Computed values

r2SCAN run on bixbyite In2O3 (space group Ia-3), interstitial Fe, charge +2, 4 unpaired electrons (remark: rough, as an atom is too loosely held to be harmonic) finished: stretching force constant between Fe and O (the 3 nearest O) = 8.2 eV/Å², stretching force constant between Fe and In (the nearest In) = 7.9 eV/Å²